{"compound": "isolated Ru adatom at the A-type step (square microfacet) of Ru(0001), with every third edge site occupied by Ti", "method": "r2SCAN+rVV10", "remark": "this method missed its lab check on barriers; the adatom is metastable, as it's lower once it enters or rearranges the surface; the program warned about an electronic state; the slab's magnetism may be an artefact; the added element's arrangement is assumed", "barrier for descending the step by a hop, from its upper edge [eV]": 0.983, "Ehrlich-Schwoebel barrier by a hop (descent saddle less terrace saddle) [eV]": 0.510, "barrier for descending the step by exchange, from its upper edge [eV]": 0.288}